Simulation summary

DFT-r2SCAN run on cubic Pt3Ta (Pm-3m) (remark: without LO-TO splitting) finished: highest phonon wavenumber at q = 0 (without LO–TO splitting) = 158 cm⁻¹